Calculated properties

We ran PBE0 on huntite-type GdFe3(BO3)4 and found that its bulk modulus is 182 GPa.

We ran PBE+D3 on alpha-BeH2 and found that its bulk modulus is 29 GPa.

We ran revPBE+D3 on zinc-blende AlAs (space group F-43m, cubic) and found that its bulk modulus is 76 GPa. In the lab, it shows a bulk modulus of 74.4 GPa (zincblende).

When rock-salt HfC is calculated with MS2, the bulk modulus is 258 GPa. Measurements on HfC (Fm-3m) find a bulk modulus of 241 GPa (298 K).